Formula, Space group, Case, experiment, Theory, Remark, Result
ZnInGaSe3Te, P1, "neutral Ga-on-Te antisite, 35-atom cell", -, RS-DDH, doubtful, calculated widest gap near the Fermi level 0.877 eV
Li2Sn2Se3, P-1, "Pd substituting for Li, 1 in 10", -, hybrid DFT (HSE06), -, calculated widest gap near the Fermi level 0.374 eV; calculated gap between filled and empty levels 0.000 eV
AgPdSc2, "P4/mmm, no. 123", "(110)-oriented surface, 9.4 Å slab", -, DFT (r2SCAN), -, surface energy 1.23 J/m2
LiC2HO2, "P-1, no. 2", "arsenic dopant on an oxygen site (AsO) (site 2 of 2), substituted fraction x = 1/16", -, DD-r2SCANH, -, calculated widest gap near the Fermi level 3.649 eV; calculated gap between filled and empty levels 3.649 eV; net spin moment of the cell 1 μB; largest spin moment on one atom 0.456 μB
CaMg4Ir, Pmma, "neutral Ir vacancy, 24-atom cell, from the pure elements", -, DFT (r2SCAN), -, formation energy 1.82 eV
PbBrI, R-3m, -, -, r2SCAN+D3(BJ), -, calculated widest gap near the Fermi level 2.429 eV; calculated gap between filled and empty levels 2.429 eV
ordered Ga2Si0.5Ge0.5Se, "I-4, no. 82", -, -, r2SCAN+D3(BJ), -, formation energy -0.32 eV/atom
gamma2-Mn5Al8, R3m, "Ta substituting for Mn (next to 7 Al and 5 Mn), 1 in 10", -, HISS, -, density of states within about 0.4 eV of the Fermi level 0.342 states/eV per atom; spin polarisation near the Fermi level -12.52 %; net spin moment of the cell 30.44 μB; largest spin moment on one atom 3.941 μB
In2ZnSc, "Cmcm, no. 63", "(001)-oriented surface, 12.4 Å slab", -, PET-OMat-S (machine-learned potential), -, surface energy 0.62 J/m2
Ru3NbTa2, "P4/mmm, no. 123", "(110)-oriented surface, 6.4 Å slab", -, DFT-PBEsol, -, calculated band gap 0.00 eV
Nb5TaGe4, P4/m, -, -, DFT (r2SCAN), -, density 9.332 g/cm³; mean distance to the nearest neighbour 2.609 Å; lattice constant a 6.842 Å; lattice constant c 3.557 Å; mean distance from Nb to its 4 nearest neighbours 2.673 Å
brookite TiO2, "Pbca, no. 61", "(010)-oriented surface, 4.6 Å slab", "TiO2 (anatase, I41/amd): ionisation energy 7.3 eV (valence band maximum relative to vacuum)", hybrid DFT (HSE06), -, ionization energy 9.15 eV
Ti2LaO6, "I-42m, no. 121", -, -, DFT (LDA), -, density of states within about 0.4 eV of the Fermi level 0.489 states/eV per atom
ordered ZnS0.4Se0.2Te0.4, "I-4m2, no. 119", -, -, MACE-MPA-0 (machine-learned potential), without LO-TO splitting, highest zone-center phonon frequency 281 cm-1
fluorite PaO2, -, "(110)-oriented surface, 7.6 Å slab", -, DFT-PBEsol, -, density of states within about 0.2 eV of the Fermi level 1.230 states/eV per atom
Pd3Te2Se2, "Cm, no. 8", -, -, rVV10, -, density of states within about 0.4 eV of the Fermi level 0.480 states/eV per atom; energy of mixing from Pd3Te4 and Pd3Se4 in the R-3m structure 1.029 meV/atom
FeSr2O3Br, "P4/nmm, no. 129", -, -, PBEsol+DMFT, -, largest lasting moment of a d shell in the paramagnet 4.655 μB; largest instantaneous moment of a d shell 4.687 μB
ordered In1.5Al1.5BN4, "Cmm2, no. 35", "tin dopant on an indium site (SnIn) (site 2 of 2), substituted fraction x = 1/6", -, hybrid DFT (HSE06), "doubtful: a hybrid seldom loses a moment, so this one has probably kept a false state from its start", calculated widest gap near the Fermi level 1.355 eV; calculated gap between filled and empty levels 0.000 eV; net spin moment of the cell 0.000 μB; largest spin moment on one atom 0.000 μB
monoclinic TiNi, -, "(001)-oriented surface, 9.3 Å slab", -, HSE12s, doubtful: it includes the strain energy of another functional's geometry, surface energy 1.93 J/m2
Cd2ZnSeTe2, Cmc21, -, -, PET-MAD-S 1.6+D3(BJ) (machine-learned potential), -, shear modulus (Hill average) 16.63 GPa; Young's modulus (Hill average) 44.51 GPa; Poisson's ratio (Hill average) 0.338; longitudinal speed of sound in a polycrystal 3.436 km/s; transverse speed of sound in a polycrystal 1.698 km/s; elastic Debye temperature 182.7 K
Pd6CoAl2, Fmmm, -, -, DFT (r2SCAN), "doubtful: the run may have ended in a false, metastable or unconverged electronic or spin state", formation energy -0.53 eV/atom
InAu5Ca4, "P4/mmm, no. 123", "(110)-oriented surface, 10.1 Å slab", -, DFT-PBEsol, -, work function 3.09 eV
Y5Ge3, "P6_3/mcm, no. 193", -, -, SCAN, -, density of states within about 0.4 eV of the Fermi level 0.541 states/eV per atom
BiSr2I, -, "film with its surfaces parallel to the (11-20) planes, ~10 Å thick, indexed on the ordered crystal's axes", -, DFT (r2SCAN), -, electron affinity 2.57 eV
Ga3Co2Ti3, "P-62m, no. 189", "(10-10)-oriented surface, 5.7 Å slab", -, DFT (r2SCAN), -, surface energy 2.43 J/m2
ZnAu2PtSc4, "R-3m, no. 166", "(11-20)-oriented surface, 7.0 Å slab", -, r2SCAN+SOC, -, work function 3.68 eV
V4NbZr, "F-43m, no. 216", -, -, DFT (r2SCAN), -, density of states within about 0.4 eV of the Fermi level 1.577 states/eV per atom
Cu3AsTe4, I-42m, -, -, DFT-PBEsol, -, density of states within about 0.4 eV of the Fermi level 0.422 states/eV per atom
ordered GaP0.2As0.6Sb0.2, "Cm, no. 8", "(010)-oriented surface, 4.0 Å slab", -, PET-OMAD-S+D3(BJ) (machine-learned potential), -, surface energy 0.80 J/m2
O2I, "P2_1/c, no. 14", "neutral interstitial oxygen (O_i), in the oxygen-rich limit, using a cell of 24 atoms", -, r2SCAN+D4, -, formation energy 0.29 eV
V2W2BC3, Cm, -, -, DFT (r2SCAN), -, density of states within about 0.4 eV of the Fermi level 0.474 states/eV per atom
Mg2SiO4, "P-3m1, no. 164", "molybdenum dopant on a silicon site (MoSi), substituted fraction x = 1/6", -, DFT-PBEsol, -, net spin moment of the cell 2 μB; largest spin moment on one atom 1.006 μB